Computed values

* PbSnGe2 (P3m1): PBEsol (remark: without LO-TO splitting) highest Γ-point phonon frequency 216 cm⁻¹
* Rb5HBr3F (Cm): HSE06 (remark: without LO-TO splitting) highest Γ-point phonon frequency 523 cm⁻¹